When CoNiGe4 in R-3m is calculated with LDA, the formation energy is -0.26 eV per atom. We ran r2SCAN on HfWTi2O8 in Cm and found that its formation energy is -3.03 eV per atom. We ran AM05 on NaLi5P2 in P3m1 (remark: doubtful: it includes the strain energy of another functional's geometry) and found that its formation energy is -0.58 eV per atom. We ran MACE-MPA-0 (machine-learned potential) on BaCaLuAsO6 in P42/mmc and found that its formation energy is -2.74 eV per atom. When Ti2V2Si3Pd in Pmmm is calculated with r2SCAN, the formation energy is -0.48 eV per atom. We ran PBE+rVV10L on Sc3HfCu8 in R3m (remark: doubtful: it includes the strain energy of another functional's geometry) and found that its formation energy is -0.16 eV per atom. When ZrSiTe in P4/nmm is calculated with PW91 (remark: doubtful: it includes the strain energy of another functional's geometry), the formation energy is -0.80 eV per atom. We ran LDA on LiCNS in P63mc and found that its formation energy is -0.37 eV per atom. When monoclinic InSe in C2/m is calculated with PET-OMat-S (machine-learned potential) (remark: doubtful: it includes the strain energy of another functional's geometry), the formation energy is -0.47 eV per atom. Experiment gives InSe (phase not stated) a formation enthalpy of -28 kcal/mol (298 K). We ran PBEsol on Mg2TiSiO6 in R3 and found that its formation energy is -2.95 eV per atom. We ran PET-OMAD-S (machine-learned potential) on Sc7GaN8 in Cmmm and found that its formation energy is -1.84 eV per atom. When Ag4TiSe2S2 in P-421m is calculated with r2SCAN (remark: doubtful: it includes the strain energy of another functional's geometry), the formation energy is -0.53 eV per atom. We ran PBE on Pb2NbSnO6 in P4/mmm and found that its formation energy is -1.64 eV per atom. When Ir2PtNiSi4 in Pm is calculated with vdW-DF-C09, the formation energy is -0.64 eV per atom. We ran PBEsol on HfZr2SnO8 in P-4m2 and found that its formation energy is -3.09 eV per atom. We ran PBEsol on Ta3SiC4 in P-43m and found that its formation energy is 0.14 eV per atom. When Ta2Si3C4Ge in P3m1 is calculated with PBE (remark: doubtful: it includes the strain energy of another functional's geometry), the formation energy is 0.03 eV per atom. We ran optB88-vdW on BaSrNbTiO6 in Pmmm (remark: doubtful: it includes the strain energy of another functional's geometry) and found that its formation energy is -3.41 eV per atom. We ran PBE on ScTe in P63mc and found that its formation energy is -0.72 eV per atom. When Sn2Zn3SeTe4 in Cm is calculated with PBEsol, the formation energy is -0.22 eV per atom. We ran LDA on Cu3Zn3OS5 in P3m1 (remark: doubtful: it includes the strain energy of another functional's geometry) and found that its formation energy is -0.43 eV per atom. We ran r2SCAN+rVV10 on Re2S3Se in Cm (remark: doubtful: it includes the strain energy of another functional's geometry) and found that its formation energy is -0.43 eV per atom. When CaPI in Fmmm is calculated with PET-OMat-S (machine-learned potential), the formation energy is -0.80 eV per atom. When Mg6SSe5 in P3m1 is calculated with PBEsol (remark: doubtful: it includes the strain energy of another functional's geometry), the formation energy is -1.24 eV per atom.